Compound & Symmetry & Theory & Formation energy per atom [eV atom⁻¹] & experiment \\
\hline
CoTi$_4$Sb$_2$ & I4/mcm, no. 140 & r²SCAN+rVV10 & -0.51 & - \\
Bi$_3$Se$_4$Br & C2/m, no. 12 & r²SCAN+rVV10 & -0.51 & - \\
spinel cadmium indium sulfide & - & r²SCAN+rVV10 & -0.82 & - \\
CuHfSi$_2$ & P4/nmm, no. 129 & r²SCAN & -0.48 & - \\
hexagonal niobium disilicide & - & r²SCAN & -0.53 & formation enthalpy -32.1 kcal/mol (298 K) \\
ScMg2Ge2 & P-3m1 & r²SCAN & -0.45 & - \\
TlReO4 & I41/a & r²SCAN & -1.66 & - \\
thortveitite-type lutetium pyrosilicate & - & r²SCANh & -3.52 & - \\
Cs2AgNdBr6 & Fm-3m & r²SCAN+rVV10 & -1.80 & - \\
xenotime-type gadolinium arsenate & - & HSE & -2.46 & - \\
WC-type ZrSe & - & r²SCAN & -1.55 & - \\
PtSr$_3$Na$_2$ & Cmmm, no. 65 & r²SCAN & -0.36 & - \\